{"formula": "CrInO4", "sg": "P-3m1", "case": "using the MoInO4 cell parameters", "xc": "vdW-DF", "remark": "doubtful", "electron band mass [mₑ]": 3.14}